According to r2SCAN+rVV10, tetragonal (P42/nmc) Hf0.5Zr0.5O2 with N on 1.56% of the anion sites and F on 1.56% of the anion sites (stress-free, one quasi-random Hf16Zr16O62NF cell) (remark: not checked against measurements) has a bulk modulus K (VRH) of 188 GPa and a shear modulus (Voigt–Reuss–Hill average) of 57 GPa.